Simulation summary

[HSE06+D3] N in Cmcm, No. 63, uniaxial strain ε = +3% along [010]: b = 6.349 Å, lattice parameter c = 5.871 Å, ρ_calc = 1.079 g/cm³, mean distance to the closest neighbouring atom = 1.102 Å, minimum first-shell coordination distance d_min of N = 1.102 Å, first-shell N bond distance (max.) = 1.102 Å [experimental value: unstrained N2 (cubic, Pa-3): density = 1.03 g/cm³ (20 K)]